DFT results

compound; case; method; r(Si–Cl) of the scissile bond [Å]; Mayer bond order for the silicon–chlorine bond that undergoes cleavage in the reaction; r(Zn–C) of the scissile bond [Å]; Mayer bond order for the zinc–carbon bond that undergoes cleavage in the reaction; Si–C distance (bond formed in the reaction) [Å]; Mayer bond order of the new Si–C bond made by the reaction
the product complex of the gas-phase ligand exchange SiHCl2CH2CH3 + Zn(C2H5)2 → SiHCl(CH2CH3)2 + Zn(C2H5)Cl; singlet; ωB97X-D3(BJ); 3.86; 0.00; 3.82; 0.00; 1.86; 1.11